A Cd self-interstitial (Cd(i)) in BeCdSe2 [Pna2_1] was studied in r²SCAN with HSE06 band edges, where its transition level above valence band (+2/+1) equals 1.84 eV, its transition level below conduction band (+2/+1) equals 0.98 eV, its transition level above valence band (+1/0) equals 2.16 eV, its transition level below conduction band (+1/0) equals 0.65 eV, its transition level above valence band (0/-1) equals 2.78 eV and its transition level below conduction band (0/-1) equals 0.03 eV.
Li on the Si site (Li(Si)) in LiN3Si2 [Cmc2_1] was studied in DD-RSH-CAM, where its transition level above valence band (-2/-3) equals 3.78 eV and its transition level below conduction band (-2/-3) equals 3.88 eV.
Cd on the Cs site (Cd(Cs)) in cesium cadmium bromide (CsCdBr3) [P6_3/mmc] was studied in r²SCAN+rVV10 with HSE06 band edges, where its transition level above valence band (+1/0) equals 2.33 eV, its transition level below conduction band (+1/0) equals 1.79 eV, its transition level above valence band (0/-1) equals 2.55 eV and its transition level below conduction band (0/-1) equals 1.57 eV.
C on As's site in K2GeAs2 [Ibam] was studied in r²SCAN+rVV10 with HSE06 band edges, where its transition level above valence band (0/-1) equals 0.87 eV and its transition level below conduction band (0/-1) equals 0.71 eV.
Within HSE06, Cd-site vanadium in BeCd3Se4 [P-43m] is found to have a transition level above valence band (+1/0) of 1.20 eV and a transition level below conduction band (+1/0) of 0.92 eV.
Within r²SCAN with HSE06 band edges, Ba-site Dy (Dy(Ba)) in double perovskite Ba2MgMoO6 (remark: further charges may be stable; 4f levels left out) is found to have a transition level above valence band (+1/0) of 2.70 eV and a transition level below conduction band (+1/0) of 0.76 eV.
A vacancy on the S sublattice (V(S)) in CdHg2S4Zn [I-42m] was studied in HSE06 (remark: further charges may be stable), where its transition level above valence band (+2/0) equals 1.03 eV and its transition level below conduction band (+2/0) equals 0.34 eV.
Cu-site Mg (Mg(Cu)) in Cu6Se8SnW [F-43m] was studied in r²SCAN with HSE06 band edges (remark: further charges may be stable), where its transition level above valence band (+1/0) equals 0.85 eV and its transition level below conduction band (+1/0) equals 0.21 eV.